Computed values

Within DFT-r2SCAN, Ta solute at the Σ3 (112)[1$\bar{1}$0] STGB in fcc Ir (most favorable segregation site, 1 solute per 0.72 nm²) is found to have a distance from the Ta solute to the nearest Ir atom of 2.69 Å, a Bader charge of the Ta solute of 1.76 e and a Voronoi volume V$_V$ of solute Ta of 14.2 Å^3.